formula; case; method; remark; shortest bond length between an C atom of the adsorbate and an Ti atom of the surface [Å]; largest Mg-C bond length change, adsorbed minus free molecule [Å]
MgCp2 adsorbed on bare TiN(100); coverage 0.86 per nm², intact; r2SCAN+rVV10; the program warned about an electronic state; 2.96; 0.016